First-principles data

With r²SCAN+U, we obtain for Sr4Mn3O9 (I4mm) a net spin moment of 0.0 μB per atom.
Calculations on SrFe2(SeO3)4 (P2/m) with r²SCAN+U yield a net spin moment of 0.0 μB per atom.
With HSEsol, we obtain for KCaP (P6_3/mmc) a net spin moment of 0.0 μB per atom.
With DFT-r2SCAN, we obtain for Gd2AuAs2 (P6_3/mmc) a net spin moment of 0.0 μB per atom.
Calculations on Tl2MoSe4 (Pnma) with r²SCAN+rVV10 yield a net spin moment of 0.0 μB per atom.
Calculations on ordered Ba0.5Ca0.5AuGe (P-3m1) with DFT-r2SCAN yield a net spin moment of 0.1 μB per atom.
With r²SCAN+rVV10, we obtain for Cs2(N3)Br (P4/mbm) a net spin moment of 0.0 μB per atom.
Calculations on MgGeP2 (magnesium germanium phosphide) (P-4m2) with DFT-HSE06 yield a net spin moment of 0.0 μB per atom.
With DFT-HSE06, we obtain for CsTlWO4 (P-3m1) a net spin moment of 0.0 μB per atom.
Calculations on Na3TcCl6 (R-3) with DFT-r2SCAN (remark: the magnetic order is undecided) yield a net spin moment of 0.0 μB per atom.
Calculations on Li7N2F (C2/c) with DFT-PBE yield a net spin moment of 0.0 μB per atom.
With DFT-PBE, we obtain for Cs2Zn3S4 (Ibam) a net spin moment of 0.0 μB per atom.
Calculations on CoPa2O6 (C2/m) with r²SCAN+U yield a net spin moment of 0.0 μB per atom.
With r²SCAN+U+rVV10, we obtain for CuMn3Cl8 (C2/m) a net spin moment of 1.2 μB per atom.
Calculations on Sr4MnO5 (Pmn2_1) with DFT-r2SCAN yield a net spin moment of 0.0 μB per atom.
With DFT-r2SCAN, we obtain for orthorhombic iron(II) disulfide a net spin moment of 0.0 μB per atom.
With r²SCAN0, we obtain for Fr2KLaCl6 (R-3) a net spin moment of 0.0 μB per atom.
Calculations on Pb2Bi2O4Te (I41/amd) with r²SCAN+rVV10 yield a net spin moment of 0.0 μB per atom.
Calculations on Na3Mn2ZnP3 (P3m1) with r²SCAN+rVV10 yield a net spin moment of 0.0 μB per atom.
Calculations on Rb2Ni2MnSe4 (Fmmm) with r²SCAN+rVV10 yield a net spin moment of 0.0 μB per atom.
With DFT-r2SCAN, we obtain for Ra3Ba2Zr3O11 (P4/mmm) a net spin moment of 0.0 μB per atom.
With DFT-r2SCAN, we obtain for K2TiO3 (potassium metatitanate) (Cmcm) a net spin moment of 0.0 μB per atom.
With DFT-r2SCAN, we obtain for (CNCl)(CCl4) (P2_1/m) a net spin moment of 0.0 μB per atom.
With DFT-r2SCAN, we obtain for VCo2Ga5 (P4_2/m) a net spin moment of 0.0 μB per atom.